{"formula": "SnCdTe2", "sg": "R-3m, #166", "xc": "r²SCAN", "V/N [Å^3/atom]": 30.1}
{"formula": "K2LaBiS4", "sg": "P2/m", "xc": "PBEsol", "min. optical phonon freq. at Γ (imag. as negative) [cm⁻¹]": 46.79, "direction-averaged optical dielectric constant": 6.026, "zero-frequency electronic refractive index (directional average)": 2.455}
{"formula": "ordered In0.6Ga0.2Al0.2P", "sg": "Imm2, #44", "xc": "r²SCAN", "electron effective mass m* [m0]": 0.14}
{"formula": "SnMoS4", "sg": "Cm", "case": "on the lattice of SnMoSe4", "xc": "HSE06", "mean density of states in a window of roughly ±0.2 eV centred on EF [states/eV per atom]": 0.221}
{"formula": "ordered Cs0.5Rb0.5H2N", "sg": "Pm, #6", "case": "+1.5% isotropic strain within the (001) plane", "xc": "r²SCAN", "longest H–X distance (X = first-shell neighbor) [Å]": 1.025, "out-of-plane strain normal to (001) [%]": -0.933}
{"formula": "ordered Mg0.5Hg0.5Te", "sg": "C2/m, #12", "xc": "PBEsol", "V/N [Å^3/atom]": 28.8}
{"formula": "Ca3PBr3", "sg": "Pm-3m", "case": "-0.5% uniaxial strain along [001]", "xc": "r²SCAN", "static dielectric constant κ": 10.1}
{"formula": "FeAgS2", "sg": "I-4, #82", "xc": "r2SCAN+rVV10", "net magnetization [Bohr magnetons per atom]": 0.00}
{"formula": "Pd3Cu5", "sg": "Cmmm", "case": "+1.6% uniaxial strain along [001]", "xc": "r²SCAN", "V/N [Å^3/atom]": 12.9}
{"formula": "ordered AgBa0.5Sr0.5Sb", "sg": "P-4m2, #115", "xc": "SCAN", "directionally averaged hole effective mass (harmonic mean) [m0]": 0.243}
{"formula": "Ti3NbSb2P2", "sg": "P3m1, #156", "xc": "HSE06", "mean density of states in a window of roughly ±0.2 eV centred on EF [states/eV per atom]": 0.316}
{"formula": "Pt2NbMg", "sg": "P4/mmm, #123", "xc": "PET-OMAD-S (machine-learned potential)", "formation energy per atom [eV/atom]": -0.72}
{"formula": "Hf2B3C", "sg": "Imm2", "xc": "r²SCAN", "V/N [Å^3/atom]": 9.6}
{"formula": "B3 BeTe", "xc": "AM05", "remark": "doubtful: it includes the strain energy of another functional's geometry", "E − EWZ [meV/atom]": -4.29}
{"formula": "PbBaF6", "sg": "R-3, #148", "xc": "r²SCAN", "lattice parameter a [Å]": 7.448, "c-axis length [Å]": 7.518, "ρ [g/cm³]": 6.324, "mean nearest-neighbour distance [Å]": 2.169}
{"formula": "FeAg2Br4", "sg": "Cmmm, #65", "xc": "PBEsol+DMFT", "largest lasting magnetic moment of any d shell in the paramagnetic regime [Bohr magnetons]": 3.892, "largest unscreened (instantaneous) d-shell local moment [Bohr magnetons]": 3.906}